DFT results

Formula, Case, Theory, Remark, Lower bound on log10(r_uptake on W(110) / r_uptake on SiO2) at 250 °C, Lower bound on log10(r_uptake on W(110) / r_uptake on SiO2) at 350 °C, "log10(uptake rate on W(110) / uptake rate on SiO2) at 250 °C, upper limit", "log10(uptake rate on W(110) / uptake rate on SiO2) at 350 °C, upper limit"
clean W(110) compared with amorphous SiO2 with an OH density of 4.1 nm⁻², "initial uptake of HfCl4 after the inhibitor benzotriazole (100 Pa; a full layer wherever it stays), precursor partial pressure 10 Pa", transition-state theory on rev-vdW-DF2//r2SCAN+rVV10 (no better than guessing on published processes), "this method missed its lab check on sticking probabilities; first steps on ideal surfaces, not a film's selectivity; one patch of a glass that a learned potential made; the limits are for a further step that takes 1 s or no time; the slab has a lower form; this approach missed its lab check on selectivity; uptake on SiO2 may be too low; uptake on W(110) may be too high", 0.7, -1.6, 3.3, 3.4